Simulation summary

Q: What does r2SCAN give for orthorhombic LiW₃Se₃ (Pmna)?
A: The crystallographic density D_x is 8.49 g/cm3, the energy relative to competing phases is 125 meV per atom and the cohesive energy of the solid is 5.24 eV atom⁻¹.